According to r2SCAN, PbSb2O6-type SrSb2O6 [P-31m] has an avg. Bader charge (Sr) of 1.72 e, an avg. Bader charge (Sb) of 3.05 e and an avg. Bader charge (O) of -1.30 e.
According to r2SCAN, Tutton salt Tl2Zn(SO4)2·6H2O has an avg. Bader charge (Tl) of 0.86 e, an avg. Bader charge (Zn) of 1.45 e, an avg. Bader charge (H) of 0.64 e, an avg. Bader charge (S) of 4.06 e and an avg. Bader charge (O) of -1.36 e.
At the r2SCAN level, BiYbO4 [P2/c, #13] shows an avg. Bader charge (Yb) of 2.23 e, an avg. Bader charge (Bi) of 2.55 e and an avg. Bader charge (O) of -1.19 e.
According to r2SCAN+rVV10, Y5CaTe6 [C2/m, #12] has an avg. Bader charge (Ca) of 1.39 e, an avg. Bader charge (Y) of 1.64 e and an avg. Bader charge (Te) of -1.60 e.